1. In0.375Al0.25Ga0.375As0.1875Sb0.8125/InxAl1−xAs (x = 0.5) interface on a (001) InAs0.625P0.375 substrate: HSE06 with spin–orbit coupling conduction band discontinuity ΔE_c (positive if higher in In0.5Al0.5As) -0.289 eV, valence band discontinuity ΔE_v (positive if higher in In0.375Al0.25Ga0.375As0.1875Sb0.8125) 0.785 eV, calculated band gap of In0.375Al0.25Ga0.375As0.1875Sb0.8125 0.692 eV, calculated band gap of In0.5Al0.5As 1.188 eV
2. HgxMg1−xSe (x = 0.4375)/HgxMg1−xSe (x = 0.625) interface on a (001) InP substrate: HSE06 with spin–orbit coupling conduction band discontinuity ΔE_c (positive if higher in Hg0.625Mg0.375Se) -0.393 eV, valence band discontinuity ΔE_v (positive if higher in Hg0.4375Mg0.5625Se) -0.248 eV, calculated band gap of Hg0.4375Mg0.5625Se 1.535 eV, calculated band gap of Hg0.625Mg0.375Se 0.893 eV
3. AlAs/Al0.6875Ga0.3125As0.9375P0.0625 interface on a (001) GaAs substrate: HSE06 with spin–orbit coupling conduction band discontinuity ΔE_c (positive if higher in Al0.6875Ga0.3125As0.9375P0.0625) 0.146 eV, valence band discontinuity ΔE_v (positive if higher in AlAs) -0.161 eV, calculated band gap of AlAs 1.971 eV, calculated band gap of Al0.6875Ga0.3125As0.9375P0.0625 1.957 eV
4. GaAs1−xPx (x = 0.25)/AlAs1−xPx (x = 0.0625) interface on a (001) GaAs substrate: HSE06 with spin–orbit coupling conduction band discontinuity ΔE_c (positive if higher in AlAs0.9375P0.0625) -0.063 eV, valence band discontinuity ΔE_v (positive if higher in GaAs0.75P0.25) 0.543 eV, calculated band gap of GaAs0.75P0.25 1.506 eV, calculated band gap of AlAs0.9375P0.0625 1.987 eV
5. Ba0.5Sr0.5Zr0.25Ge0.75O3/NaTaO3 interface on a (001) Ba0.5Sr0.5Zr0.25Ge0.75O3 substrate: a dielectric-dependent hybrid with spin–orbit coupling (remark: this method failed a lab check: barrier for electrons) conduction band discontinuity ΔE_c (positive if higher in NaTaO3) -0.271 eV
6. Si1−xGex (x = 0.3125)/Si1−xSnx (x = 0.0625) interface on a (001) Si substrate: HSE06 with spin–orbit coupling conduction band discontinuity ΔE_c (positive if higher in Si0.9375Sn0.0625) -0.121 eV, valence band discontinuity ΔE_v (positive if higher in Si0.6875Ge0.3125) 0.071 eV, calculated band gap of Si0.6875Ge0.3125 0.896 eV, calculated band gap of Si0.9375Sn0.0625 0.846 eV
7. AlxGa1−xAs (x = 0.0625)/In0.375Al0.625As0.5P0.5 interface on a (001) GaAs substrate: HSE06 with spin–orbit coupling conduction band discontinuity ΔE_c (positive if higher in In0.375Al0.625As0.5P0.5) 0.174 eV, valence band discontinuity ΔE_v (positive if higher in Al0.0625Ga0.9375As) 0.454 eV, calculated band gap of Al0.0625Ga0.9375As 1.373 eV, calculated band gap of In0.375Al0.625As0.5P0.5 2.001 eV
8. InP/In0.0625Ga0.9375As0.75Sb0.25 interface on a (001) InP substrate: HSE06 with spin–orbit coupling conduction band discontinuity ΔE_c (positive if higher in In0.0625Ga0.9375As0.75Sb0.25) -0.083 eV, valence band discontinuity ΔE_v (positive if higher in InP) -0.720 eV, calculated band gap of InP 1.384 eV, calculated band gap of In0.0625Ga0.9375As0.75Sb0.25 0.582 eV